Crystal	Case	Theory	Remark	Average length of the stretching bonds [Å]	Longitudinal Cartesian force constant between the bonded atoms [eV/Å²]	Hydrogen-to-oxygen distance in the hydrogen bond [Å]
OH-terminated α-cristobalite SiO2(101) with 4.9 single Si-OH groups per nm²	band of the O-H stretch of weakly hydrogen-bonded OH bonded to Hf and Si (one mode per cell) at the reacting site after the step In-O-H* + HfCl4 → In-O-HfCl3* + HCl (earlier: InMe3 binds at O-H and loses Me as CH4, then H2O replaces the grafted group's Me with OH, releasing CH4 (twice)), computational cell 1.6 nm² in area	r2SCAN+rVV10	the product may have lower forms	0.980	41.8	2.33